DFT results

[DD-PBE0 on HSE06 geometries] bixbyite indium oxide, N_O, charge +2, spin 1/2, about C1 symmetry, nucleus: In with 5 O at 2.09 to 2.19 Å, 3.45 Å from the atom with the most spin (remark: the isotropic part lacks core polarization): isotropic ¹¹⁵In hyperfine coupling a = -15.9 MHz, axial ¹¹⁵In hyperfine coupling b (A∥ = a + 2b) = 0.97 MHz